Computed values

Formula	Space group	System	experimental value	Method	Remark	Result
Cr2Si2Th	I4/mmm	H_i (q = 0) center, 25-atom cell, chemical potentials of the pure elements	-	optB86b-vdW	doubtful: it includes the strain energy of another functional's geometry	defect formation energy 0.27 eV
Ag2CuSn	P21/m	Pb substituting for Ag (11-fold site), under -1.2% of biaxial strain in the (001) plane (on the ordered crystal's own axes), 25% Pb	-	optB88-vdW	-	density of states within about 0.4 eV of the Fermi level 0.325 states/eV per atom
ordered In0.5Ga0.25Al0.25As	Cm	(010) facet, 10.5 Å thick film	-	DFT (PBE)	-	electron affinity 4.13 eV
Bi	-	thin (11-20)-oriented layer, slab thickness of about 9 Å	-	DFT (PBE)	-	lattice constant a 4.827 Å; lattice constant b 7.936 Å; mean distance to the nearest neighbour 3.065 Å; height between the outermost atoms 6.702 Å
sudburyite (PdSb)	P63/mmc	-	-	optB88-vdW	-	density of states within about 0.2 eV of the Fermi level 0.415 states/eV per atom; mean Fermi velocity 8.630 10⁵ m/s
InAlN2	R3m	(11-20) surface, 5.0 Å film	-	PBEsol+D3	-	electron affinity 4.42 eV
CdS4Se2Zn5	P3m1	V_Se (q = 0) center (next to 4 Zn), supercell size: 36 atoms	-	DFT (PBE)	-	mean outward shift of the defect site's first shell of neighbours -0.193 Å; largest shift of a host atom 0.690 Å
ordered Hf0.5Ti0.5Mo0.5W0.5O4	Pmmm	-	-	DFT (PBE)	-	volume 11.7 Å³/atom
ordered TaMoAs0.5P1.5	Cm	As_P (q = 0) center (site 3 of 3), supercell size: 24 atoms	-	DFT (r2SCAN)	-	density of states within about 0.4 eV of the Fermi level 0.339 states/eV per atom
MoSi2-type Ti2Zn	-	V_Ti (q = 0) center, supercell size: 27 atoms	-	DFT (PBE)	-	mean outward shift of the defect site's first shell of neighbours -0.059 Å; largest shift of a host atom 0.235 Å
half-Heusler MgPtSb	-	V_Mg (q = 0) center, supercell size: 24 atoms	-	DFT (PBE)	-	density of states within about 0.4 eV of the Fermi level 0.462 states/eV per atom
Td-IrTaTe4	-	isolated sheet, layer count 2	-	PET-OMAD-S+D3(BJ) (machine-learned potential)	-	cleavage energy 1.01 J/m2
cubic BH4Rb	F-43m	(001) facet, 10.4 Å thick film	-	PBE+D3	-	electron affinity 0.94 eV
Cr2Ge6Mo	C222	(001) facet, 20.0 Å thick film	-	DFT (PBEsol)	doubtful	work function 4.47 eV
B6Ta2V	R-3m	Nb_V center, site fraction 1/4	-	DFT (PBE)	-	substitution energy -0.08 eV
LiInOTe	Pmm2	-	-	DFT-LDA	-	lattice constant a 3.719 Å; lattice constant b 4.059 Å; lattice constant c 5.306 Å
Mg4O7Zn3	C2/m	-	-	DFT (r2SCAN)	-	calculated band gap 2.96 eV
O8ScTa2Y	P2	F_O center (next to 2 Ta and 1 Y), x_F = 12.5%	-	DFT (PBE)	-	net spin moment of the cell 1 μB; largest spin moment on one atom 0.141 μB
ordered In0.25Ga0.5Al0.25As	Cm	-	-	DFT-LDA	doubtful: it includes the strain energy of another functional's geometry	energy of formation -0.31 eV/atom
Sb2SnTe4	-	Cu_Sn center in a sheet, site fraction 1/4	-	DFT (PBEsol)	-	lattice constant a 4.261 Å; height between the outermost atoms 10.91 Å; mean distance from the doped site to its 6 nearest neighbours 2.840 Å; change in area per atom -1.323 %
4H-S2Sn	-	-	-	PBE+D3	-	volume 23.2 Å³/atom
ordered Hf0.5Zr0.5SeTe	P3m1	-	-	TPSS	-	density of states within about 0.4 eV of the Fermi level 0.230 states/eV per atom
zinc-blende BN	-	(110) facet, 7.7 Å thick film	-	revTPSS	-	surface energy 2.89 J/m2
CdHf	P4/nmm	-	-	DFT (PBEsol)	-	density of states within about 0.2 eV of the Fermi level 0.579 states/eV per atom
AlGa3In2N6	Pm	V_Ga (q = 0) center (site 2 of 3), 24-atom cell, chemical potentials of the pure elements	-	DFT (PBE)	-	defect formation energy 6.53 eV
MoPdS6Ti	Cm	-	-	PBE+D3(BJ)	-	mean spacing of the layers 5.575 Å
L10 FeNi	-	(110) facet, 10.5 Å thick film	-	DFT (PBEsol)	-	net moment 1.67 μB/atom
C40 VSi2	P6422	(0001) surface, 10.5 Å film	bulk VSi2 (P6222): band gap = 0 eV (a metal, no gap)	DFT (PBEsol)	-	calculated band gap 0.00 eV
N3NbTa2	P-62m	-	-	RPBE	-	calculated band gap 0.00 eV
ordered Sn0.5Ge0.25Si0.25	P3m1	(11-20) facet, H-terminated 6.4 Å slab	-	DFT (PBE)	-	distance between the film's outermost nuclei other than H 4.602 Å; shortest distance between two atoms other than H 2.443 Å
Cd2AsCl	R3m	(11-20) surface, 4.4 Å film	-	DFT (PBEsol)	-	surface energy 0.15 J/m2
InAl3O6	R3	neutral Al vacancy (site 1 of 3), 40-atom cell, from the pure elements	-	PET-OMat-S (machine-learned potential)	-	defect formation energy 11.24 eV